First-principles data

Formula, Symmetry, System, Functional, Result
FeB₂, No. 191, "ε_[0001] = -1.2%, uniaxial", PBEsol, "density of states within about 0.2 eV of the Fermi energy 0.605 states/eV per atom; Fermi velocity averaged over the Fermi surface 3.569 10⁵ m/s; electron spin polarization in an energy window around EF -38.90 %; largest atomic spin magnetic moment 0.575 μB; strain energy per atom 0.635 meV/atom; σ (uniaxial, tension positive) -2.639 GPa"
CuTe, F-43m, -, PBE, density of states within about 0.2 eV of the Fermi energy 0.782 states/eV per atom; Fermi velocity averaged over the Fermi surface 5.954 10⁵ m/s; G_VRH 7.40 GPa; E_VRH 21.26 GPa; stiffness matrix element C11 60.25 GPa; stiffness matrix element C12 52.96 GPa
BAs, P63/mmc, -, revPBE, density of states within about 0.2 eV of the Fermi energy 0.323 states/eV per atom; Fermi velocity averaged over the Fermi surface 11.18 10⁵ m/s
B32 LiGa, -, in the LiAl lattice, WC, density of states within about 0.2 eV of the Fermi energy 0.188 states/eV per atom; Fermi velocity averaged over the Fermi surface 5.994 10⁵ m/s
Ta₃WMo₂, No. 38, -, PBEsol, density of states within about 0.2 eV of the Fermi energy 0.659 states/eV per atom
WMoCo₆, No. 187, "ε_[0001] = +2%, uniaxial", WC, density of states within about 0.2 eV of the Fermi energy 0.815 states/eV per atom; electron spin polarization in an energy window around EF -2.63 %; largest atomic spin magnetic moment 0.363 μB
SiC, No. 187, -, rSCAN, density of states within about 0.2 eV of the Fermi energy 0.261 states/eV per atom; Fermi velocity averaged over the Fermi surface 11.40 10⁵ m/s; total energy per atom referenced to the zinc-blende (B3) structure 1466 meV/atom
TiTaVSi₆, No. 3, -, PBE, density of states within about 0.2 eV of the Fermi energy 0.299 states/eV per atom
Ru₂N, No. 166, [0001]–[11̄00] shear strain: +3.6%, rSCAN, density of states within about 0.2 eV of the Fermi energy 1.042 states/eV per atom; Fermi velocity averaged over the Fermi surface 4.346 10⁵ m/s; strain energy per atom 2.141 meV/atom; σ_shear 1.615 GPa
Zr₂CS MAX phase, -, "+2.4% equibiaxial strain in (112̄0), other strain components zero", PW91, density of states within about 0.2 eV of the Fermi energy 0.214 states/eV per atom
LuYZrTa, No. 25, -, PBEsol, density of states within about 0.2 eV of the Fermi energy 0.973 states/eV per atom; Fermi velocity averaged over the Fermi surface 2.534 10⁵ m/s
RuIrNi, I4mm, on the lattice of RuCoNi, WC, density of states within about 0.2 eV of the Fermi energy 1.156 states/eV per atom; Fermi velocity averaged over the Fermi surface 4.206 10⁵ m/s
fluorite-type PtSn₂, -, -, PBE, density of states within about 0.2 eV of the Fermi energy 0.333 states/eV per atom; Fermi velocity averaged over the Fermi surface 9.108 10⁵ m/s
NbMoSe₄, No. 8, "ε_[100] = +0.75%, uniaxial", GFN1-xTB (tight binding), "density of states within about 0.2 eV of the Fermi energy 0.707 states/eV per atom; strain energy per atom 0.175 meV/atom; σ (uniaxial, tension positive) 0.590 GPa"
TaSe₂, No. 194, -, LDA, density of states within about 0.2 eV of the Fermi energy 0.833 states/eV per atom
WO₂, No. 136, in the GeO₂ lattice, PW91, density of states within about 0.2 eV of the Fermi energy 0.530 states/eV per atom